Formula & Symmetry & Method & Remark & Energy relative to the P-6m2 order with 0% unlike pairs [meV/atom] \\
\hline
orthorhombic ordered W0.5Mo0.5S2 & Pmma, #51 & RPA@r²SCAN & - & -0.126 \\
orthorhombic ordered Hf2Te0.5S0.5 & Amm2, #38 & r²SCAN-L & doubtful: it includes the strain energy of another functional's geometry & 36.81 \\
orthorhombic barium copper bismuth arsenide (Ba2Cu2BiAs) & Pmma, #51 & DFT (r2SCAN) & - & -12.67 \\